orthorhombic Hf3ZrCo2 (space group Fmm2) by r2SCAN meta-GGA -> average net Bader charge per Hf atom 0.89 e, average net Bader charge per Zr atom 1.02 e, average net Bader charge per Co atom -1.84 e
monoclinic Ca2Si5N8 (space group P21) by r2SCAN meta-GGA -> average net Bader charge per Ca atom 1.55 e, average net Bader charge per Si atom 3.19 e, average net Bader charge per N atom -2.38 e
triclinic C8H9FN6O (space group P-1) by r2SCAN+rVV10 -> average net Bader charge per C atom 0.88 e, average net Bader charge per H atom 0.32 e, average net Bader charge per O atom -1.29 e, average net Bader charge per N atom -1.32 e, average net Bader charge per F atom -0.69 e
PdAuSi (space group F-43m) by r2SCAN meta-GGA -> average net Bader charge per Pd atom -0.29 e, average net Bader charge per Au atom -0.62 e, average net Bader charge per Si atom 0.91 e
La2Cu3AlGe4 (space group P-4m2) by r2SCAN meta-GGA -> average net Bader charge per La atom 1.51 e, average net Bader charge per Cu atom -0.26 e, average net Bader charge per Al atom 1.57 e, average net Bader charge per Ge atom -0.95 e
orthorhombic SrAl2S4 (space group Fddd) by r2SCAN meta-GGA -> average net Bader charge per Sr atom 1.60 e, average net Bader charge per Al atom 2.35 e, average net Bader charge per S atom -1.57 e
tetragonal FeCoRhPt (space group I-4m2) by r2SCAN meta-GGA -> average net Bader charge per Fe atom 0.77 e, average net Bader charge per Co atom 0.46 e, average net Bader charge per Rh atom -0.37 e, average net Bader charge per Pt atom -0.87 e
tetragonal TaPd12In3 (space group P4/mmm) by r2SCAN meta-GGA -> average net Bader charge per Ta atom 1.65 e, average net Bader charge per Pd atom -0.34 e, average net Bader charge per In atom 0.83 e
cubic VCo (space group Pm-3m) by r2SCAN meta-GGA -> average net Bader charge per V atom 0.92 e, average net Bader charge per Co atom -0.92 e
monoclinic K2Cu2UTe4 (space group C2/m) by r2SCAN+rVV10 -> average net Bader charge per K atom 0.79 e, average net Bader charge per Cu atom 0.21 e, average net Bader charge per U atom 1.73 e, average net Bader charge per Te atom -0.93 e
CrFeCoAl (space group F-43m) by r2SCAN meta-GGA -> average net Bader charge per Cr atom 0.57 e, average net Bader charge per Fe atom -1.19 e, average net Bader charge per Co atom -1.17 e, average net Bader charge per Al atom 1.79 e
rhombohedral CmBN2 (space group R-3c) by r2SCAN meta-GGA -> mean net atomic charge of curium from Bader analysis 1.92 e, average net Bader charge per B atom 2.24 e, average net Bader charge per N atom -2.08 e
orthorhombic Cu2AlF6 (space group Pnnm) by r2SCAN+U -> average net Bader charge per Cu atom 1.16 e, average net Bader charge per Al atom 2.64 e, average net Bader charge per F atom -0.83 e
tetragonal Y4RhAu3 (space group P4/mmm) by r2SCAN meta-GGA -> average net Bader charge per Y atom 1.70 e, average net Bader charge per Rh atom -1.75 e, average net Bader charge per Au atom -1.69 e
Na4BeP2 (space group R-3m) by r2SCAN meta-GGA -> average net Bader charge per Na atom 0.81 e, average net Bader charge per Be atom 1.51 e, average net Bader charge per P atom -2.38 e
orthorhombic Y6Co2Cu (space group Immm) by r2SCAN meta-GGA -> average net Bader charge per Y atom 1.05 e, average net Bader charge per Co atom -2.05 e, average net Bader charge per Cu atom -2.18 e
monoclinic Na4ZnPd3O8 (space group C2/m) by r2SCAN meta-GGA -> average net Bader charge per Na atom 0.87 e, average net Bader charge per Zn atom 1.27 e, average net Bader charge per Pd atom 1.25 e, average net Bader charge per O atom -1.06 e
tetragonal Ca2La2Ru (space group P4/mmm) by r2SCAN meta-GGA -> average net Bader charge per Ca atom 0.76 e, average net Bader charge per La atom 0.47 e, average net Bader charge per Ru atom -2.46 e
triclinic C24H32Cl2N8O2Pt (space group P-1) by r2SCAN+rVV10 -> average net Bader charge per N atom -0.84 e, average net Bader charge per H atom 0.13 e, average net Bader charge per Pt atom 0.70 e, average net Bader charge per C atom 0.20 e, average net Bader charge per O atom -0.83 e, average net Bader charge per Cl atom -0.55 e
hexagonal Hf6AuAl2 (space group P-62m) by r2SCAN meta-GGA -> average net Bader charge per Hf atom 0.79 e, average net Bader charge per Au atom -2.27 e, average net Bader charge per Al atom -1.24 e
Sc2PdZn (space group P4/mmm) by r2SCAN meta-GGA -> average net Bader charge per Sc atom 1.53 e, average net Bader charge per Pd atom -1.83 e, average net Bader charge per Zn atom -1.23 e
Rb2CrI2Cl2 (space group Cmce) by r2SCAN+U+rVV10 -> average net Bader charge per Rb atom 0.84 e, average net Bader charge per Cr atom 1.28 e, average net Bader charge per I atom -0.70 e, average net Bader charge per Cl atom -0.78 e
tetragonal Ca2Au4Ga3Ge (space group P-4m2) by r2SCAN meta-GGA -> average net Bader charge per Ca atom 1.47 e, average net Bader charge per Au atom -1.04 e, average net Bader charge per Ga atom 0.38 e, average net Bader charge per Ge atom 0.09 e
cubic KBa4Sb3O12 (space group Im-3m) by r2SCAN meta-GGA -> average net Bader charge per K atom 0.82 e, average net Bader charge per Ba atom 1.61 e, average net Bader charge per Sb atom 2.96 e, average net Bader charge per O atom -1.35 e